Computed values

DFT (PBEsol) run on NdAuSb2 (space group #129) finished: computed band gap = 0.0 eV
HISS run on 2H-YCuO2, germanium replacing copper, substituted fraction x = 1/8 finished: computed HOMO-LUMO energy gap ΔEHL = 1.202 eV, total spin moment per cell = 1 μ_B, largest atomic spin magnetic moment = 0.096 μ_B